zinc-blende GaAs (F-43m), Te on As's site next to a vacancy of As, net spin 1 μB at charge +1 and 0 μB at charge 0; HISS (remark: one charge is never the lowest (negative U); such values missed their lab check); E_rel (q = 0, from the q = +1 geometry): 0.61 eV
α-quartz SiO2 (P3221), C on O's site next to interstitial K, net spin 1 μB at charge 0 and 0 μB at charge -1; DD-r2SCAN (remark: such values missed their lab check); E_rel (q = 0, from the q = -1 geometry): 1.24 eV; Huang–Rhys factor in charge state 0, starting from the geometry of charge state -1: 20; effective harmonic phonon energy of the q = 0 potential energy curve in the 0/-1 configuration coordinate diagram: 52 meV; E_rel (q = -1, from the q = 0 geometry): 1.25 eV; Huang–Rhys factor in charge state -1, starting from the geometry of charge state 0: 19; effective harmonic phonon energy of the q = -1 potential energy curve in the 0/-1 configuration coordinate diagram: 56 meV
4H-SiC (P63mc, #186), missing silicon atom complexed with sulfur substituting for carbon (VSi–SC), hk pair with h on the C sublattice and k on the Si sublattice, net magnetic moment 1 μB when the charge is -1 and 0 μB when it is -2; hybrid DFT (HSE06) (remark: such values missed their lab check); E_rel (q = -1, from the q = -2 geometry): 0.37 eV; Huang–Rhys factor in charge state -1, starting from the geometry of charge state -2: 5.2; effective harmonic phonon energy of the q = -1 potential energy curve in the -1/-2 configuration coordinate diagram: 62 meV; E_rel (q = -2, from the q = -1 geometry): 0.41 eV; Huang–Rhys factor in charge state -2, starting from the geometry of charge state -1: 5.6; effective harmonic phonon energy of the q = -2 potential energy curve in the -1/-2 configuration coordinate diagram: 66 meV
zincite (ZnO), ruthenium substituting for zinc (RuZn), spin-polarized, total moment 0 μB at charge state +2 and 1 μB at charge state +1, not the lowest-energy structure but a metastable one at charge state +1; hybrid DFT (HSE06) (remark: a lower electronic state was found; such values missed their lab check); E_rel (q = +2, from the q = +1 geometry): 1.12 eV; Huang–Rhys factor in charge state +2, starting from the geometry of charge state +1: 30; effective harmonic phonon energy of the q = +2 potential energy curve in the +2/+1 configuration coordinate diagram: 33 meV; effective harmonic phonon energy of the q = +1 potential energy curve in the +2/+1 configuration coordinate diagram: 32 meV; emission linewidth at 0 K for hole capture by the +1 charge state: 0.47 eV
corundum (Al2O3), interstitial nitrogen atom (N_i), spin magnetic moments of 0 and 1 μB in charge states +3 and +2, respectively; DD-r2SCAN (remark: the same atoms are lower as another defect; such values missed their lab check); E_rel (q = +3, from the q = +2 geometry): 2.65 eV; Huang–Rhys factor in charge state +3, starting from the geometry of charge state +2: 33; effective harmonic phonon energy of the q = +3 potential energy curve in the +3/+2 configuration coordinate diagram: 78 meV; E_rel (q = +2, from the q = +3 geometry): 6.30 eV; Huang–Rhys factor in charge state +2, starting from the geometry of charge state +3: 130; effective harmonic phonon energy of the q = +2 potential energy curve in the +3/+2 configuration coordinate diagram: 48 meV
c-Si, sulfur on a lattice site complexed with platinum on a lattice site (SSi–PtSi), spin magnetic moments of 0 and 1 μB in charge states +2 and +1, respectively; hybrid DFT (HSE06) (remark: such values missed their lab check); E_rel (q = +2, from the q = +1 geometry): 0.12 eV; Huang–Rhys factor in charge state +2, starting from the geometry of charge state +1: 5.6; effective harmonic phonon energy of the q = +2 potential energy curve in the +2/+1 configuration coordinate diagram: 22 meV; E_rel (q = +1, from the q = +2 geometry): 0.12 eV; Huang–Rhys factor in charge state +1, starting from the geometry of charge state +2: 5.5; effective harmonic phonon energy of the q = +1 potential energy curve in the +2/+1 configuration coordinate diagram: 22 meV
bixbyite In2O3 (Ia-3, #206), interstitial nitrogen atom (N_i), spin-polarized, total moment 1 μB at charge state +4 and 0 μB at charge state +3, not the lowest-energy structure but a metastable one at charge state +3; HISS (remark: the same atoms are lower as another defect; such values missed their lab check); E_rel (q = +4, from the q = +3 geometry): 1.73 eV; Huang–Rhys factor in charge state +4, starting from the geometry of charge state +3: 50; effective harmonic phonon energy of the q = +4 potential energy curve in the +4/+3 configuration coordinate diagram: 32 meV; E_rel (q = +3, from the q = +4 geometry): 2.03 eV; Huang–Rhys factor in charge state +3, starting from the geometry of charge state +4: 47; effective harmonic phonon energy of the q = +3 potential energy curve in the +4/+3 configuration coordinate diagram: 41 meV
zinc-blende GaP (F-43m, #216), platinum substituting for gallium (PtGa), spin magnetic moments of 1 and 0 μB in charge states -2 and -3, respectively; hybrid DFT (HSE06) (remark: such values missed their lab check); E_rel (q = -2, from the q = -3 geometry): 0.19 eV; Huang–Rhys factor in charge state -2, starting from the geometry of charge state -3: 11; effective harmonic phonon energy of the q = -2 potential energy curve in the -2/-3 configuration coordinate diagram: 15 meV; E_rel (q = -3, from the q = -2 geometry): 0.17 eV; Huang–Rhys factor in charge state -3, starting from the geometry of charge state -2: 11; effective harmonic phonon energy of the q = -3 potential energy curve in the -2/-3 configuration coordinate diagram: 14 meV
monoclinic HfO2 (P21/c), Ba on Hf's site next to Ta on Hf's site, net spin 1 μB at charge +2 and 0 μB at charge +1; HISS (remark: such values missed their lab check); E_rel (q = +2, from the q = +1 geometry): 1.32 eV; Huang–Rhys factor in charge state +2, starting from the geometry of charge state +1: 44; effective harmonic phonon energy of the q = +2 potential energy curve in the +2/+1 configuration coordinate diagram: 26 meV; E_rel (q = +1, from the q = +2 geometry): 1.60 eV; Huang–Rhys factor in charge state +1, starting from the geometry of charge state +2: 49; effective harmonic phonon energy of the q = +1 potential energy curve in the +2/+1 configuration coordinate diagram: 29 meV
β-Si3N4 (P63/m), Ge on Si's site next to Ge on Si's site, net spin 1 μB at charge -1 and 0 μB at charge -2, in a metastable form at charge -1; DFT (r2SCAN) (remark: it has rearranged away from the named sites; one charge is never the lowest (negative U); such values missed their lab check); E_rel (q = -1, from the q = -2 geometry): 1.08 eV; Huang–Rhys factor in charge state -1, starting from the geometry of charge state -2: 45; effective harmonic phonon energy of the q = -1 potential energy curve in the -1/-2 configuration coordinate diagram: 20 meV; E_rel (q = -2, from the q = -1 geometry): 1.43 eV; Huang–Rhys factor in charge state -2, starting from the geometry of charge state -1: 49; effective harmonic phonon energy of the q = -2 potential energy curve in the -1/-2 configuration coordinate diagram: 26 meV
wurtzite AlN (P63mc), vacancy of Al next to a vacancy of N, net spin 0 μB at charge +2 and 1 μB at charge +1; hybrid DFT (HSE06) (remark: the spin is unsure; may be a broken-symmetry spin state; such values missed their lab check); E_rel (q = +2, from the q = +1 geometry): 0.64 eV; Huang–Rhys factor in charge state +2, starting from the geometry of charge state +1: 9.9; effective harmonic phonon energy of the q = +2 potential energy curve in the +2/+1 configuration coordinate diagram: 54 meV; E_rel (q = +1, from the q = +2 geometry): 0.70 eV; Huang–Rhys factor in charge state +1, starting from the geometry of charge state +2: 10; effective harmonic phonon energy of the q = +1 potential energy curve in the +2/+1 configuration coordinate diagram: 58 meV